We ran HSE06 on substitutional N at the O site in a-InGaZnO with In:Ga:Zn = 1:1:4 (oxygen site, nearest neighbors in the defect-free cell: Ga 1.84 Å, Zn 1.99 Å, In 2.18 Å, Zn 2.25 Å) (remark: a learned potential made the glass; not checked against measurements, and a related check on crystals missed; one site in one model) and found that its (+/−) transition level above the valence band is 1.19 eV.